Calculations on the reaction Ru(dmbd)* → Ru* + dmbd* on Ru(10-11) (dmbd: 2,3-dimethylbutadiene) with optB88-vdW//rev-vdW-DF2 (remark: this method puts whole depositions too far uphill) yield a reaction energy (each species adsorbed separately) of -0.15 eV.
With r²SCAN+rVV10//rev-vdW-DF2, we obtain for breakdown of Mo(CO)(NO) already adsorbed on molybdenum (110) into Mo(NO)* and CO* (remark: this method puts whole depositions too far uphill; a ligand is bound by another atom than usual) a reaction energy (each species adsorbed separately) of 0.70 eV.